Simulation summary

rock salt lanthanum monotelluride (space group Fm-3m) / PET-OMat-S (machine-learned potential) / ΔEf -1.60 eV per atom [lab value: formation enthalpy = -279.2 kJ/mol (298 K, Knudsen effusion mass spectrometry)]
orthorhombic As2 Ga2 In3 P3 (space group Imm2) / PET-MAD-S 1.6 (machine-learned potential) / ΔEf -0.39 eV per atom
trigonal Br1 P1 Zn2 (space group P3m1) / TPSS (remark: doubtful: it includes the strain energy of another functional's geometry) / ΔEf -0.37 eV per atom
tetragonal Al1 As2 Ga2 Sb1 (space group I-4m2) / DFT-PBE / ΔEf -0.31 eV per atom
trigonal Pb2 Se3 Sn1 (space group P-3m1) / revTPSS (remark: doubtful: it includes the strain energy of another functional's geometry) / ΔEf -0.55 eV per atom
tetragonal Ge1 La1 Nb1 O8 Si1 (space group I-4m2) / DFT-PBEsol / ΔEf -2.50 eV per atom
monoclinic Ge5 Si1 Ta3 (space group C2) / PET-OMAD-S (machine-learned potential) / ΔEf -0.36 eV per atom
monoclinic C4 Nb1 Ta2 Ti1 (space group P2/m) / DFT-PBE / ΔEf -0.74 eV per atom
cubic Ge4 Si3 Sn1 (space group P-43m) / DFT-r2SCAN / ΔEf 0.06 eV per atom
Ge5SiN8 (space group F-43m) / DFT (LDA) (remark: doubtful: it includes the strain energy of another functional's geometry) / ΔEf -0.51 eV per atom
trigonal B2 N1 P1 (space group P3m1) / WC (remark: doubtful: it includes the strain energy of another functional's geometry) / ΔEf -0.32 eV per atom
triclinic Ge2 O12 Si3 Zr1 (space group P1) / DFT-PBEsol / ΔEf -2.50 eV per atom
trigonal Cl1 Cu1 P1 Sb1 (space group P3m1) / SevenNet-0+D3(BJ) (machine-learned potential) (remark: doubtful: it relaxed to a cell whose proportions differ from the given one's by over 8%) / ΔEf -0.24 eV per atom
CoNi3Ge2Si2 (space group Pm) / DFT (LDA) (remark: doubtful: it includes the strain energy of another functional's geometry) / ΔEf -0.46 eV per atom
rhombohedral Fe1 Mn1 P2 Te6 (space group R3) / r2SCAN+rVV10 (remark: doubtful: it includes the strain energy of another functional's geometry) / ΔEf 0.02 eV per atom
Mg2CdO3 (space group Immm) / DFT-PBEsol / ΔEf -2.14 eV per atom
orthorhombic Co1 Ni1 Si2 (space group Pmn2_1) / DFT-r2SCAN (remark: doubtful: it includes the strain energy of another functional's geometry) / ΔEf -0.46 eV per atom
Ga13C2 (space group R-3m) / DFT-r2SCAN (remark: doubtful: it includes the strain energy of another functional's geometry) / ΔEf 0.18 eV per atom
hexagonal Ag1 Al2 Cu1 (space group P-6m2) / DFT-PBEsol / ΔEf -0.10 eV per atom
cubic Cd1 O8 Rh4 Zn1 (space group F-43m) / DFT (LDA) (remark: doubtful: it includes the strain energy of another functional's geometry) / ΔEf -1.09 eV per atom
Pb2Cd2Sn2TeSe5 (space group Cm) / PET-OMat-S (machine-learned potential) / ΔEf -0.46 eV per atom
monoclinic Ag1 Li1 Se1 (space group P2_1) / DFT-PBEsol / ΔEf -0.61 eV per atom
AuCu (space group P-6m2) / MACE-MPA-0 (machine-learned potential) / ΔEf 0.04 eV per atom [lab value: AuCu (phase not stated): formation enthalpy = -4.46 kcal/mol (298.15 K)]
orthorhombic LaTe3 (lanthanum tritelluride) (space group Cmcm), atomically thin sheet, 1 monolayer / MACE-MPA-0 (machine-learned potential) (remark: doubtful: it includes the strain energy of another functional's geometry) / ΔEf -1.12 eV per atom